{"formula": "LiMnGe2O6", "sg": "C2/c, #15", "case": "substrate: sapphire(0001)", "xc": "r²SCAN", "film strain on (0001) sapphire in the best-matching simple epitaxial relationship [%]": 6.4, "minimum lattice-matching area on a sapphire(0001) substrate at 2% tolerance [Å²]": 196}